crystal	symmetry	theory	calculated bandgap [eV]
antifluorite Na2Se	Fm-3m	PBE0@PBE	3.62